Relaxed structures from a DFT study of interstitial H in amorphous In-Ga-Sn oxide (In:Ga:Sn = 1:1:1)

They can include metastable forms and reference structures, such as a clean host or a free molecule. Learned potentials proposed many of the starting structures, and made any amorphous part.

A periodic cell (Ga19HIn19O95Sn19, charge +1), relaxed in HSE06:
153
Lattice="12.4756 0 0 0 12.4756 0 0 0 12.4756" pbc="T T T"
O 11.203 0.302 0.129
O 8.206 7.693 0.068
O -0.001 10.06 0.187
Sn 9.83 6.459 0.315
O 4.145 1.836 0.392
In 2.067 10.444 0.357
Sn 7.616 1.33 0.509
Sn 3.996 3.864 0.461
O 3.443 5.842 0.531
Sn 0.404 4.241 0.742
O 2.079 3.138 0.841
Ga 7.131 4.664 0.809
O 3.861 11.542 0.852
Ga 10.579 1.847 1.03
In 4.673 7.527 0.98
O 11.509 5.641 1.14
O 9.642 10.267 1.095
O 8.946 4.939 1.348
O 6.21 0.265 1.387
O 2.928 8.631 1.375
Sn 2.577 1.179 1.48
O 5.905 9.169 1.469
O 7.062 2.91 1.67
O 6.137 6.015 1.686
Sn 11.309 9.234 1.653
In 7.996 8.939 1.778
O 9.105 0.805 1.887
Sn 5.469 11.009 2.025
O 0.762 1.203 2.371
O 11.19 3.103 2.359
O 1.196 5.131 2.422
O 9.806 7.85 2.396
O 4.276 3.722 2.489
O 1.684 10.706 2.548
O 0.237 8.035 2.568
Ga 12.274 6.27 2.753
Ga 1.921 8.894 2.887
In 5.648 2.098 3.016
Ga 9.744 4.309 3.007
O 7.438 10.629 2.965
O 3.843 0.971 3.066
Ga 8.401 12.191 3.22
O 11.376 10.402 3.371
In 0.337 11.923 3.524
Ga 0.023 2.449 3.576
O 7.383 7.817 3.724
In 2.837 4.576 3.794
O 10.845 5.719 3.776
In 6.222 6.071 3.814
O 4.707 10.842 3.804
O 8.289 5.371 3.904
O 6.927 0.611 3.989
O 4.205 6.264 4.082
O 9.249 2.952 4.229
Sn 9.351 7.127 4.277
O 1.157 3.418 4.543
O 1.846 0.448 4.741
O 11.787 1.157 4.664
O 2.188 8.587 4.651
O 9.527 11.981 4.684
Sn 3.611 12.178 4.695
O 5.955 3.09 4.943
O 9.232 9.051 5.025
In 6.979 9.23 5.17
In 7.802 3.88 5.398
O 1.892 5.841 5.364
Sn 10.655 10.395 5.366
In 9.898 1.429 5.537
Ga 6.632 0.121 5.733
Sn 3.429 7.15 5.75
O 0.106 11.189 5.685
O 3.315 3.664 5.848
O 4.96 8.519 5.76
O 4.837 0.764 5.981
O 6.751 5.558 6.027
O 11.912 8.8 6.064
O 3.106 10.78 6.109
O 9.911 6.668 6.18
Sn 1.351 9.6 6.262
O 6.257 10.865 6.259
In 0.681 0.69 6.411
O 8.036 0.972 6.524
Sn 1.321 4.247 6.462
Sn 4.843 2.713 6.603
O 11.741 3.839 6.553
Ga 4.626 9.979 6.827
O 9.116 3.281 6.962
O 7.418 8.213 6.996
O 2.318 8.072 7.157
O 11.181 1.044 7.346
Sn 10.277 5 7.3
Ga 11.085 7.79 7.32
O 10.027 10.757 7.313
O 4.486 6.316 7.354
O 1.057 2.476 7.62
O 2.205 0.272 7.803
Sn 6.662 6.479 7.801
O 11.801 6.233 7.88
Ga 8.071 2.053 8.027
O 6.313 2.56 8.017
Ga 11.747 2.631 8.251
O 1.789 5.02 8.29
In 8.623 9.326 8.277
O 1.162 10.091 8.25
O 3.86 3.011 8.406
O 8.608 5.673 8.381
O 4.204 9.798 8.614
Sn 3.715 5.122 8.839
Ga 2.532 1.801 8.851
O 10.368 8.435 8.877
In 10.795 12.003 8.85
O 10.929 4.075 9.082
O 5.751 5.111 9.17
In 2.269 8.441 9.219
O 8.669 0.695 9.279
O 7.37 10.559 9.253
Sn 2.188 11.441 9.338
O 7.004 7.741 9.478
O 8.347 3.221 9.747
O 11.148 1.551 9.939
In 12.228 5.774 9.85
O 0.363 12.138 9.908
O 3.426 0.435 9.981
O 3.231 6.78 9.982
Ga 8.979 4.979 10.05
O 0.51 7.731 10.113
In 5.662 9.45 10.059
In 6.174 3.321 10.154
O 1.418 2.368 10.286
Ga 7.364 12.05 10.338
Ga 9.45 1.922 10.53
O 10.419 10.757 10.525
H 1.942 3.069 10.734
O 2.497 10.044 10.748
O 3.391 4.213 10.817
In 11.596 9.05 10.776
O 10.356 5.776 10.96
O 6.499 1.381 11.089
O 5.863 11.207 11.142
Ga 7.011 7.092 11.23
Sn 0.199 1.046 11.369
O 7.732 5.404 11.398
Ga 2.601 5.844 11.394
O 0.885 5.232 11.525
O 5.4 7.902 11.526
In 4.614 0.238 11.669
O 8.451 12.299 11.823
O 5.79 4.007 12.11
Ga 10.021 11.414 12.222
O 9.208 2.413 12.27
O 1.691 0.205 12.436
O 11.963 2.695 12.378
O 10.954 8.049 12.472

A periodic cell (Ga19HIn19O95Sn19, charge +1), relaxed in r2SCAN:
153
Lattice="12.4756 0 0 0 12.4756 0 0 0 12.4756" pbc="T T T"
O 8.148 7.484 0.039
O 0.004 10.036 0.138
O 11.183 0.22 0.24
Sn 9.872 6.388 0.179
In 2.08 10.466 0.333
O 4.203 1.889 0.48
Sn 3.967 3.909 0.471
Sn 7.584 1.422 0.564
O 3.319 5.896 0.577
O 2.058 3.113 0.801
O 3.869 11.594 0.81
Sn 0.324 4.1 0.876
O 11.62 5.703 0.997
In 4.69 7.519 1.002
O 9.549 10.266 1.04
Ga 10.539 1.814 1.05
Ga 7.095 4.711 1.099
O 6.243 0.172 1.238
O 8.962 4.933 1.322
O 5.924 9.229 1.321
O 2.976 8.685 1.381
Sn 2.579 1.159 1.48
Sn 11.27 9.254 1.607
In 7.969 8.882 1.716
O 7.034 2.944 1.812
O 9.065 0.798 1.904
O 6.116 6.101 1.855
Sn 5.447 11.019 2.034
O 11.25 3.161 2.34
O 0.753 1.26 2.374
O 9.8 7.891 2.357
O 4.243 3.764 2.5
O 1.152 5.083 2.473
O 0.251 8.076 2.515
O 1.684 10.757 2.513
Ga 12.29 6.317 2.694
Ga 1.928 8.946 2.873
Ga 9.741 4.326 3.019
O 7.42 10.587 3.021
O 3.849 0.911 3.066
In 5.561 2.129 3.064
O 11.342 10.447 3.314
Ga 8.376 12.181 3.25
In 0.311 11.961 3.498
Ga 0.051 2.513 3.635
O 10.835 5.768 3.666
O 7.377 7.833 3.702
In 2.85 4.619 3.822
O 4.672 10.768 3.809
O 6.832 0.562 3.94
O 8.286 5.365 3.898
In 6.181 6.128 3.973
O 4.142 6.351 4.041
O 9.23 2.908 4.135
Sn 9.341 7.159 4.228
O 1.357 3.288 4.558
O 2.193 8.676 4.641
O 1.837 0.411 4.739
O 11.776 1.192 4.662
O 9.519 12.029 4.705
Sn 3.603 12.141 4.719
O 5.892 3.109 4.916
O 9.221 9.091 4.986
In 6.999 9.324 5.094
In 7.778 3.807 5.346
O 1.807 5.919 5.309
Sn 10.647 10.422 5.34
In 9.93 1.493 5.594
Ga 6.583 0.152 5.724
Sn 3.386 7.192 5.734
O 4.974 8.521 5.708
O 0.074 11.239 5.69
O 3.366 3.909 5.941
O 4.795 0.794 5.984
O 11.711 4.001 5.981
O 6.709 5.493 6.003
O 11.931 8.815 5.967
O 9.916 6.695 6.109
O 3.13 10.8 6.199
Sn 1.337 9.66 6.267
O 6.255 10.893 6.292
In 0.664 0.79 6.393
Sn 1.215 4.339 6.418
O 7.986 1.027 6.455
Sn 4.8 2.761 6.624
Ga 4.665 9.938 6.838
O 9.153 3.214 6.867
O 7.421 8.18 6.91
Sn 10.365 4.909 7.089
O 2.252 8.077 7.146
Ga 11.149 7.737 7.187
O 4.468 6.363 7.335
O 9.998 10.687 7.302
O 11.242 1.049 7.471
O 0.983 2.602 7.502
O 11.915 6.171 7.658
Sn 6.682 6.451 7.754
O 2.116 0.363 7.87
O 6.309 2.71 7.95
Ga 8.016 2.07 7.999
O 8.714 5.582 8.232
In 8.706 9.136 8.236
O 1.732 5.059 8.348
O 1.157 10.112 8.276
O 3.787 3.027 8.427
O 4.273 9.655 8.611
Ga 11.935 2.422 8.721
Sn 3.719 5.11 8.79
O 10.524 8.332 8.818
In 10.787 11.908 8.828
Ga 2.416 1.913 8.936
O 11.048 4.037 8.913
O 8.483 0.58 9.149
O 5.748 5.157 9.151
In 2.342 8.483 9.203
O 7.067 7.64 9.42
O 7.531 10.264 9.411
Sn 2.132 11.515 9.384
In 12.354 5.772 9.631
O 8.456 3.097 9.65
Ga 9.2 4.847 9.862
O 3.277 6.793 9.947
O 0.932 2.327 10.043
O 0.269 11.985 10.002
O 3.277 0.578 10.104
O 10.937 1.344 10.078
In 5.706 9.348 10.083
O 0.634 7.65 10.207
Ga 7.432 11.89 10.195
In 6.384 3.596 10.349
O 10.355 10.669 10.506
Ga 9.212 1.662 10.614
In 11.653 9.02 10.729
O 2.557 10.074 10.736
O 3.507 4.265 10.842
O 10.497 5.717 10.845
H 1.256 4.021 10.946
O 5.804 11.339 10.855
O 7.82 5.23 11.093
Ga 7.021 6.891 11.128
O 6.502 1.663 11.243
Sn 0.123 0.97 11.404
O 0.968 4.883 11.355
Ga 2.672 5.878 11.365
O 5.44 7.772 11.504
In 4.691 0.363 11.654
O 8.508 12.447 11.662
Ga 9.985 11.395 12.174
O 9.182 2.454 12.314
O 5.809 4.323 12.281
O 1.662 0.2 12.445
O 11.892 2.643 12.374
O 10.876 8.073 12.408

A periodic cell (Ga19HIn19O95Sn19, charge +1), relaxed in HSE06:
153
Lattice="12.4756 0 0 0 12.4756 0 0 0 12.4756" pbc="T T T"
O 8.153 7.475 0.057
O 11.181 0.228 0.226
Sn 9.859 6.366 0.161
O 0.014 10.003 0.152
In 2.083 10.463 0.34
O 4.178 1.89 0.458
Sn 3.97 3.907 0.476
Sn 7.577 1.424 0.566
O 3.343 5.895 0.564
O 2.055 3.126 0.81
O 3.885 11.566 0.785
Sn 0.32 4.098 0.879
Ga 10.533 1.816 1.038
O 11.596 5.678 0.991
In 4.694 7.529 1.001
O 9.567 10.26 1.023
O 6.251 0.135 1.177
Ga 7.075 4.716 1.156
O 8.945 4.937 1.328
O 5.937 9.219 1.347
O 2.977 8.676 1.391
Sn 2.566 1.183 1.47
Sn 11.27 9.255 1.616
In 7.982 8.896 1.727
O 7.006 2.93 1.815
O 9.056 0.803 1.895
O 6.101 6.112 1.893
Sn 5.456 11.016 2.018
O 11.249 3.152 2.335
O 0.759 1.247 2.386
O 1.148 5.104 2.449
O 9.796 7.932 2.397
O 4.218 3.757 2.497
O 0.244 8.075 2.511
O 1.682 10.746 2.516
Ga 12.275 6.32 2.671
Ga 1.924 8.938 2.877
O 3.839 0.919 3.042
Ga 9.741 4.335 3.024
O 7.428 10.6 3.001
In 5.543 2.146 3.088
Ga 8.377 12.186 3.245
O 11.353 10.449 3.32
In 0.325 11.952 3.505
Ga 0.045 2.496 3.633
O 10.825 5.78 3.649
O 7.388 7.847 3.734
In 2.839 4.631 3.819
O 4.672 10.798 3.783
O 6.829 0.57 3.924
O 8.284 5.38 3.904
In 6.184 6.162 4.002
O 9.233 2.928 4.149
O 4.15 6.332 4.08
Sn 9.343 7.165 4.239
O 1.333 3.32 4.529
O 2.183 8.661 4.646
O 1.84 0.409 4.744
O 11.778 1.192 4.679
O 9.53 12.03 4.692
Sn 3.602 12.147 4.697
O 5.903 3.123 4.916
O 9.233 9.09 5.027
In 7.013 9.31 5.136
O 1.828 5.904 5.336
Sn 10.655 10.427 5.342
In 7.78 3.825 5.353
In 9.925 1.492 5.588
Ga 6.586 0.155 5.707
O 4.971 8.515 5.717
O 0.084 11.231 5.683
Sn 3.388 7.183 5.752
O 4.796 0.8 5.945
O 3.351 3.859 5.913
O 11.727 4.021 6.003
O 6.731 5.519 6.009
O 11.935 8.832 5.997
O 9.934 6.684 6.1
O 3.133 10.8 6.167
Sn 1.346 9.657 6.266
O 6.25 10.894 6.276
In 0.67 0.773 6.399
O 7.995 1.013 6.447
Sn 1.229 4.315 6.413
Sn 4.794 2.754 6.606
Ga 4.651 9.94 6.829
O 9.155 3.217 6.86
O 7.419 8.184 6.942
Sn 10.375 4.908 7.097
Ga 11.142 7.739 7.192
O 2.274 8.092 7.15
O 4.47 6.33 7.334
O 10.011 10.707 7.304
O 11.257 1.035 7.477
O 0.984 2.586 7.491
O 11.892 6.18 7.688
Sn 6.68 6.44 7.768
O 2.117 0.354 7.877
O 6.306 2.712 7.883
Ga 8 2.073 7.985
O 8.72 5.579 8.221
In 8.716 9.163 8.221
O 1.738 5.041 8.335
O 1.187 10.121 8.265
O 3.777 3.023 8.406
O 4.285 9.646 8.604
Ga 11.936 2.413 8.713
Sn 3.718 5.094 8.788
O 10.507 8.351 8.809
In 10.825 11.898 8.832
Ga 2.418 1.904 8.934
O 11.053 4.029 8.911
O 8.445 0.594 9.147
O 5.742 5.12 9.139
In 2.334 8.486 9.207
O 7.023 7.619 9.421
Sn 2.13 11.518 9.392
O 7.58 10.221 9.485
O 8.444 3.102 9.646
In 12.361 5.766 9.632
Ga 9.199 4.847 9.847
O 3.254 6.778 9.934
O 0.925 2.315 10.034
O 0.277 12.001 9.997
O 3.266 0.571 10.114
O 10.926 1.335 10.076
In 5.711 9.35 10.068
O 0.611 7.658 10.183
Ga 7.439 11.88 10.184
In 6.405 3.632 10.4
O 10.395 10.672 10.512
Ga 9.198 1.659 10.603
O 2.535 10.074 10.732
O 3.521 4.259 10.848
O 10.492 5.712 10.838
In 11.637 8.996 10.758
O 5.783 11.371 10.77
H 1.253 4.024 10.952
O 7.823 5.252 11.075
Ga 7.024 6.911 11.139
O 6.498 1.702 11.272
Sn 0.12 0.972 11.399
O 0.975 4.885 11.354
Ga 2.688 5.864 11.362
O 5.449 7.803 11.515
O 8.506 12.448 11.649
In 4.698 0.36 11.655
Ga 9.984 11.402 12.165
O 9.175 2.442 12.309
O 5.811 4.352 12.313
O 11.905 2.639 12.38
O 10.869 8.049 12.433
O 1.648 0.206 12.459

A periodic cell (Ga19HIn19O95Sn19, charge +1), relaxed in r2SCAN:
153
Lattice="12.4756 0 0 0 12.4756 0 0 0 12.4756" pbc="T T T"
O 8.244 7.713 0.078
O 11.175 0.263 0.243
O 12.439 10.085 0.157
Sn 9.857 6.43 0.259
In 2.041 10.444 0.339
O 4.168 1.86 0.429
Sn 7.583 1.362 0.516
Sn 3.864 3.853 0.455
O 3.429 5.861 0.54
Sn 0.358 4.215 0.726
Ga 7.201 4.718 0.839
O 2.015 3.081 0.855
O 3.828 11.578 0.885
Ga 10.542 1.868 1.043
In 4.679 7.529 1.015
O 11.517 5.663 1.13
O 9.585 10.292 1.092
O 6.19 0.253 1.332
O 8.987 4.943 1.381
O 2.937 8.654 1.367
O 5.913 9.197 1.427
Sn 2.567 1.121 1.495
O 6.937 2.971 1.564
Sn 11.283 9.242 1.635
O 6.164 6.029 1.683
In 7.994 8.935 1.808
O 9.047 0.835 1.896
Sn 5.46 11.018 2.05
O 0.736 1.196 2.358
O 11.22 3.134 2.36
O 1.192 5.134 2.399
O 9.813 7.881 2.411
O 4.263 3.767 2.458
O 0.249 8.059 2.543
O 1.667 10.736 2.523
Ga 12.291 6.294 2.741
Ga 1.919 8.926 2.879
In 5.603 2.124 2.987
Ga 9.781 4.327 3.044
O 7.422 10.634 3.023
O 3.846 0.955 3.079
Ga 8.397 12.215 3.255
O 11.348 10.405 3.358
In 0.297 11.936 3.521
Ga 0.071 2.493 3.574
O 7.37 7.811 3.715
In 2.84 4.639 3.76
O 10.86 5.757 3.768
In 6.228 6.042 3.843
O 4.675 10.789 3.818
O 8.302 5.37 3.93
O 6.868 0.611 3.954
O 4.204 6.329 4.03
O 9.214 2.916 4.164
Sn 9.36 7.143 4.296
O 1.327 3.341 4.509
O 2.201 8.65 4.642
O 1.836 0.43 4.727
O 11.804 1.209 4.667
O 9.556 12.034 4.687
Sn 3.6 12.157 4.711
O 5.911 3.142 4.853
O 9.199 9.079 5.025
In 6.967 9.264 5.142
O 1.851 5.92 5.287
In 7.797 3.834 5.388
Sn 10.638 10.409 5.369
In 9.961 1.5 5.581
Ga 6.613 0.146 5.72
Sn 3.427 7.181 5.734
O 4.958 8.544 5.734
O 0.078 11.22 5.69
O 3.356 3.899 5.934
O 4.814 0.796 5.976
O 6.705 5.486 6.041
O 11.895 8.797 6.043
O 11.717 4.039 6.092
O 9.875 6.671 6.208
O 3.106 10.809 6.173
Sn 1.329 9.627 6.262
O 6.246 10.894 6.271
In 0.676 0.775 6.393
Sn 1.227 4.346 6.404
O 8.04 0.994 6.453
Sn 4.802 2.765 6.536
Ga 4.636 9.978 6.841
O 9.171 3.226 6.916
O 7.398 8.182 6.967
O 2.285 8.069 7.143
Sn 10.37 4.914 7.242
Ga 11.082 7.757 7.295
O 9.977 10.736 7.313
O 4.507 6.378 7.383
O 11.271 1.06 7.474
O 1.07 2.596 7.477
O 6.354 2.618 7.837
O 11.847 6.213 7.834
Sn 6.699 6.441 7.804
O 2.13 0.34 7.857
Ga 8.105 2.04 7.983
O 1.764 5.073 8.299
In 8.617 9.259 8.279
O 1.143 10.106 8.258
O 8.638 5.575 8.366
O 3.925 2.994 8.497
O 4.206 9.739 8.613
Ga 11.995 2.421 8.708
Sn 3.696 5.166 8.828
Ga 2.446 1.902 8.905
O 10.396 8.404 8.871
In 10.786 11.925 8.853
O 11.075 3.987 8.987
O 8.503 0.621 9.188
O 5.751 5.101 9.241
In 2.28 8.471 9.205
O 7.315 10.471 9.236
Sn 2.116 11.495 9.371
O 7.076 7.709 9.479
O 8.295 3.136 9.727
In 12.296 5.72 9.795
In 5.982 3.125 9.902
O 3.338 0.531 10.042
O 0.951 2.22 9.989
Ga 8.955 4.879 10.049
O 3.259 6.825 10
O 0.25 11.935 10.031
O 10.942 1.342 10.079
O 0.537 7.717 10.116
In 5.627 9.395 10.079
Ga 7.321 11.983 10.268
O 10.283 10.689 10.528
Ga 9.241 1.733 10.593
In 11.598 9.053 10.736
O 3.444 4.275 10.828
O 2.56 10.079 10.751
O 10.373 5.678 10.914
O 6.4 1.414 11.067
O 5.849 11.198 11.144
Ga 7.093 7.125 11.239
Sn 0.126 0.982 11.403
Ga 2.576 5.886 11.392
H 5.542 4.948 11.494
O 0.881 5.245 11.54
O 7.776 5.406 11.461
O 5.426 7.828 11.533
In 4.582 0.234 11.679
O 8.488 12.439 11.698
O 5.729 4.149 12.019
Ga 9.994 11.413 12.21
O 9.149 2.474 12.294
O 1.689 0.195 12.41
O 11.893 2.68 12.359
O 10.956 8.046 12.443

A periodic cell (Ga19HIn19O95Sn19, charge +1), relaxed in HSE06:
153
Lattice="12.4756 0 0 0 12.4756 0 0 0 12.4756" pbc="T T T"
O 8.239 7.697 0.093
O 11.169 0.273 0.232
O 12.458 10.053 0.176
Sn 9.846 6.424 0.258
In 2.05 10.446 0.346
O 4.138 1.868 0.421
Sn 7.567 1.373 0.51
Sn 3.856 3.859 0.461
O 3.439 5.867 0.519
Sn 0.359 4.22 0.717
O 2.01 3.096 0.856
Ga 7.18 4.727 0.858
O 3.841 11.563 0.859
Ga 10.53 1.873 1.032
In 4.676 7.547 0.999
O 11.503 5.647 1.118
O 9.6 10.286 1.076
O 6.188 0.227 1.275
O 8.971 4.954 1.384
O 2.938 8.653 1.377
O 5.917 9.198 1.439
Sn 2.554 1.142 1.487
O 6.917 2.969 1.572
Sn 11.283 9.246 1.645
O 6.151 6.045 1.7
In 7.999 8.946 1.809
O 9.032 0.841 1.88
Sn 5.466 11.021 2.039
O 0.747 1.193 2.378
O 11.204 3.123 2.362
O 1.186 5.143 2.381
O 9.808 7.912 2.438
O 4.238 3.765 2.459
O 0.241 8.06 2.543
O 1.67 10.73 2.53
Ga 12.282 6.295 2.719
Ga 1.914 8.922 2.885
In 5.588 2.148 3.008
Ga 9.779 4.335 3.043
O 7.428 10.653 2.98
O 3.839 0.964 3.059
Ga 8.395 12.221 3.241
O 11.358 10.415 3.361
In 0.315 11.933 3.528
Ga 0.058 2.486 3.576
O 10.851 5.769 3.746
O 7.383 7.833 3.739
In 2.832 4.643 3.768
In 6.236 6.084 3.85
O 4.681 10.825 3.8
O 6.86 0.614 3.931
O 8.298 5.391 3.932
O 4.22 6.306 4.07
O 9.216 2.939 4.179
Sn 9.367 7.149 4.304
O 1.297 3.373 4.491
O 2.197 8.638 4.647
O 1.84 0.432 4.738
O 11.803 1.209 4.683
O 9.557 12.032 4.675
Sn 3.599 12.169 4.694
O 5.928 3.122 4.884
O 9.217 9.075 5.06
In 6.98 9.241 5.189
O 1.882 5.902 5.311
In 7.8 3.856 5.386
Sn 10.65 10.415 5.366
In 9.952 1.497 5.569
Ga 6.612 0.144 5.695
O 4.96 8.54 5.743
O 0.09 11.213 5.683
Sn 3.435 7.172 5.751
O 3.346 3.831 5.907
O 4.815 0.792 5.956
O 6.727 5.504 6.044
O 11.731 4.059 6.118
O 11.912 8.811 6.058
O 3.109 10.81 6.144
O 9.904 6.659 6.201
Sn 1.344 9.627 6.261
O 6.249 10.891 6.258
In 0.679 0.764 6.401
O 8.036 0.994 6.437
Sn 1.241 4.324 6.403
Sn 4.798 2.745 6.547
Ga 4.626 9.983 6.831
O 9.163 3.231 6.912
O 7.409 8.173 6.992
O 2.308 8.084 7.146
Sn 10.377 4.909 7.256
Ga 11.105 7.749 7.29
O 10.004 10.746 7.311
O 4.516 6.35 7.38
O 11.28 1.048 7.48
O 1.063 2.581 7.474
Sn 6.698 6.429 7.811
O 2.127 0.332 7.868
O 6.335 2.594 7.852
O 11.836 6.207 7.866
Ga 8.092 2.038 7.966
In 8.661 9.252 8.25
O 1.173 10.114 8.249
O 1.787 5.054 8.272
O 8.641 5.569 8.363
O 3.911 2.988 8.484
O 4.228 9.732 8.604
Ga 11.991 2.417 8.703
Sn 3.696 5.153 8.825
Ga 2.442 1.894 8.909
O 10.417 8.413 8.858
In 10.829 11.912 8.855
O 11.077 3.983 8.992
O 8.459 0.631 9.184
O 5.742 5.075 9.229
In 2.273 8.472 9.209
O 7.396 10.401 9.293
Sn 2.113 11.499 9.384
O 7.045 7.666 9.477
O 8.298 3.138 9.721
In 12.264 5.733 9.818
In 6.009 3.133 9.912
O 0.937 2.208 9.985
Ga 8.936 4.882 10.049
O 3.24 6.814 9.983
In 5.649 9.388 10.049
O 0.257 11.949 10.029
O 3.315 0.529 10.065
O 10.927 1.328 10.077
O 0.526 7.723 10.117
Ga 7.35 11.954 10.247
O 10.326 10.692 10.536
Ga 9.226 1.724 10.585
O 2.531 10.077 10.745
O 3.445 4.276 10.828
In 11.603 9.045 10.772
O 10.35 5.682 10.918
O 5.82 11.242 11.028
O 6.398 1.472 11.114
Ga 7.088 7.124 11.244
Sn 0.119 0.985 11.402
Ga 2.575 5.876 11.38
H 5.517 4.956 11.512
O 0.875 5.247 11.534
O 7.757 5.404 11.461
O 5.438 7.865 11.535
In 4.596 0.252 11.682
O 8.483 12.44 11.686
O 5.711 4.172 12.047
Ga 9.99 11.423 12.205
O 9.14 2.462 12.288
O 1.664 0.201 12.432
O 11.902 2.678 12.369
O 10.943 8.037 12.464

A periodic cell (Ga19HIn19O95Sn19, charge -1), relaxed in r2SCAN:
153
Lattice="12.4756 0 0 0 12.4756 0 0 0 12.4756" pbc="T T T"
O 8.037 7.22 0.107
O 12.435 10.048 0.072
Sn 9.88 6.32 0.247
In 2.028 10.569 0.242
O 11.172 0.301 0.263
O 3.29 5.859 0.42
Sn 7.595 1.32 0.483
O 4.409 1.899 0.537
Sn 0.633 4.254 0.516
O 5.949 5.115 0.509
O 2.257 3.125 0.638
Sn 4.227 3.979 0.619
O 3.832 11.685 0.744
O 6.379 12.313 0.848
O 11.706 5.67 0.897
In 4.532 7.593 0.934
O 9.536 10.272 0.991
Ga 10.535 1.939 1.077
O 5.961 9.33 1.11
O 2.911 8.83 1.283
Sn 2.702 1.203 1.404
O 6.855 2.72 1.637
Ga 7.265 4.547 1.628
In 7.946 8.853 1.639
Sn 11.253 9.261 1.556
O 9.067 4.992 1.674
O 9.047 0.742 1.851
Sn 5.422 11.032 1.959
H 5.563 7.006 2.236
O 9.815 7.916 2.317
O 0.911 1.348 2.375
O 11.226 3.147 2.448
O 1.217 4.988 2.386
O 0.308 8.11 2.364
O 1.657 10.878 2.439
Ga 12.444 6.322 2.521
O 4.102 3.683 2.637
Ga 1.889 9.079 2.784
O 7.416 10.521 3.026
O 3.936 0.884 3.055
In 5.57 2.253 3.207
Ga 8.371 12.152 3.211
Ga 10.001 4.333 3.342
O 11.402 10.45 3.285
O 6.649 4.616 3.352
In 0.296 12.058 3.456
Ga 0.144 2.575 3.562
O 11.098 5.961 3.66
O 7.521 7.693 3.675
O 4.56 10.688 3.672
O 6.751 0.467 3.827
In 2.764 4.617 3.924
O 9.054 2.821 4.008
O 3.88 6.409 3.954
In 5.925 6.397 4.095
Sn 9.526 7.251 4.272
O 11.787 1.266 4.601
O 2.093 8.805 4.563
O 9.565 12.076 4.623
O 1.316 3.326 4.72
O 9.053 5.323 4.734
Sn 3.594 12.093 4.656
O 1.846 0.403 4.756
O 9.234 9.201 4.873
In 7.062 9.357 4.965
In 7.587 3.888 5.149
O 5.967 2.641 5.246
O 1.702 5.924 5.321
Sn 10.661 10.488 5.321
O 4.98 8.555 5.416
In 9.871 1.586 5.509
Sn 3.222 7.362 5.581
Ga 6.534 0.206 5.662
O 0.042 11.338 5.688
O 11.365 4.033 5.758
O 6.623 5.62 5.918
O 11.975 8.893 5.97
O 4.69 0.623 6.076
O 3.643 4.07 6.179
O 3.173 10.753 6.174
O 6.26 10.888 6.177
O 9.926 7.078 6.275
Sn 1.322 9.797 6.267
In 0.61 0.916 6.35
O 8.018 0.864 6.444
Sn 0.741 4.532 6.408
Ga 4.751 9.863 6.744
Sn 4.749 2.54 6.833
O 8.913 3.242 6.777
Sn 10.039 5.051 6.843
O 7.288 8.3 6.929
O 4.41 6.689 7.116
O 2.108 8.106 7.071
Ga 11.365 7.77 7.255
O 10.004 10.658 7.28
O 11.133 1.074 7.429
O 0.75 2.732 7.41
O 11.904 6.04 7.499
Sn 6.602 6.494 7.695
O 2.014 0.443 7.877
Ga 7.991 1.968 7.934
Sn 3.621 5.128 8.081
In 8.785 9.064 8.127
O 6.177 2.205 8.206
O 1.636 5.068 8.188
O 8.594 5.636 8.164
O 1.178 10.142 8.266
O 3.676 2.999 8.543
O 5.6 4.885 8.54
O 4.35 9.464 8.498
Ga 11.79 2.469 8.681
O 10.924 4.105 8.805
O 10.584 8.304 8.833
In 10.697 11.955 8.813
Ga 2.327 1.905 9.031
O 8.552 0.451 9.082
In 2.412 8.399 9.15
Sn 2.067 11.538 9.385
O 8.447 2.999 9.512
O 6.879 7.423 9.481
In 12.365 5.654 9.603
O 7.716 10.027 9.568
O 3.339 6.543 9.651
Ga 9.05 4.779 9.777
O 0.57 7.654 9.942
O 0.811 2.335 9.973
In 5.769 9.23 10.025
O 0.231 12.016 10.025
O 3.233 0.567 10.132
O 10.891 1.387 10.082
In 6.065 3.476 10.071
Ga 7.505 11.751 10.096
O 10.394 10.69 10.498
O 5.766 11.357 10.513
Ga 9.147 1.665 10.581
In 11.639 8.985 10.682
O 2.554 10.048 10.671
O 7.458 4.972 10.797
O 10.298 5.604 10.877
O 4.186 4.089 11.038
Ga 2.956 5.559 11.108
O 6.512 1.713 11.2
O 1.152 5.051 11.208
Ga 6.777 6.602 11.277
Sn 0.08 1.045 11.399
O 5.301 7.721 11.475
In 4.799 0.361 11.59
O 8.537 12.443 11.568
Ga 10.029 11.435 12.157
O 9.172 2.464 12.306
O 1.627 0.268 12.426
O 11.957 2.72 12.443
O 10.806 8.048 12.361
